First-principles data

Compound	Space group	Functional	Volume [Å³/atom]
CoNiSi2	Pmm2, orthorhombic	GGA-PBE	11.5